Computed values

rhombohedral MgCd2ZnTe4 [R3m] (R3m configuration, 20% heteroatomic pairs) was studied in r2SCAN, where its relative energy vs. the R3m ordering with 40% heteroatomic pairs equals 1.880 meV/atom.
monoclinic Ge2SeTe [Cm] was studied in HSEsol (remark: doubtful: it includes the strain energy of another functional's geometry), where its relative energy vs. the R3m ordering with 40% heteroatomic pairs equals 17.46 meV/atom.
Within rVV10, monoclinic ZrTeFI [Pm] is found to have a relative energy vs. the R3m ordering with 40% heteroatomic pairs of 12.95 meV/atom.
rhombohedral BaSrLa2N2O2 [R3m] (R3m configuration, 20% heteroatomic pairs) was studied in SevenNet-l3i5 (machine-learned potential), where its relative energy vs. the R3m ordering with 40% heteroatomic pairs equals 8.531 meV/atom.